Computed values

Formula, Case, Method, Remark, E_vac − E_VBM(bulk) averaged over both surfaces [eV]
"t-HfO2 (110) slab in vacuum (P42/nmc, 6 cation layers)", "indexed on a 3.6 × 3.6 × 5.2 Å cell, with 2 × (O replaced by 2 F) on each face per 26 Å² cell", one-shot HSE06 on r2SCAN+rVV10 orbitals and geometries, this method missed its lab check; it may have no barrier to the lower form; only metastable; the k-mesh can miss a band edge, 9.01